Task: estimate the HISS result for a Si dangling bond (backed by two O and one Si) with P in place of the Si near the interface of SiO2 on Si(110) (1.4 Å into the amorphous SiO2 from interface 1) (remark: one site in one model; shallow levels aren't counted).
Answer: charge state stable for all Fermi levels in the Si band gap 0.00 e